DFT results

r2SCAN meta-GGA gives Na_i at the Si-terminated core of the 90° Shockley partial of a basal-plane dislocation in hexagonal silicon carbide (P6₃mc) (4H polytype, Burgers vector 1/3⟨1-100⟩, line along ⟨11-20⟩, glide plane (0001), core structure: glide set, with the double-period reconstruction, one defect per 12.3 Å of line) a distance from Na to its nearest atom (in the bulk, charge +1) of 2.09 Å and a Löwdin charge of Na (in the bulk, charge +1) of 0.82 e.

r2SCAN meta-GGA predicts that an extra Na atom in hydrogenated amorphous silicon, with 10% H (charge +1, mean over cells' lowest sites) (remark: this method missed its lab check; a learned potential made the glass) has a distance from Na to its nearest atom of 2.28 Å.

r2SCAN meta-GGA predicts that Na on Ga's site at the threading screw (c-type) dislocation in GaN (P63mc) (Burgers vector [0001], line along [0001], lowest core structure found, one defect per 10.4 Å of line) has a distance from Na to its nearest atom (in the bulk, charge -2) of 2.2 Å and a Löwdin charge of Na (in the bulk, charge -2) of 0.80 e.

r2SCAN meta-GGA gives sodium interstitial in amorphous SiBCN with 8% hydrogen (charge +1, mean over cells' lowest sites) (remark: this method missed its lab check; the glass is a bond-switching model; the guest binds to a flaw of the glass in some cells) a distance from Na to its nearest atom of 2.41 Å.

r2SCAN meta-GGA predicts that an extra Na atom in amorphous SiO2 of low density (charge +1, mean over cells' lowest sites) (remark: this method missed its lab check; the glass is a bond-switching model) has a distance from Na to its nearest atom of 2.38 Å.

r2SCAN meta-GGA gives an added Na atom in a-Si₃N₄ (charge +1, mean over cells' lowest sites) (remark: this method missed its lab check; a learned potential made the glass; the guest binds to a flaw of the glass in some cells) a distance from Na to its nearest atom of 2.32 Å.

r2SCAN meta-GGA predicts that an added Na atom in a-LaAlO₃ (charge +1, mean over cells' lowest sites) (remark: this method missed its lab check; a learned potential made the glass) has a distance from Na to its nearest atom of 2.25 Å.

r2SCAN meta-GGA gives Na_i in a-SiCN:H ([H] = 39 at.%) (charge 0, mean over cells' lowest sites) (remark: this method missed its lab check; the glass is a bond-switching model; charge or spin leaves the guest in some cells) a distance from Na to its nearest atom of 2.42 Å.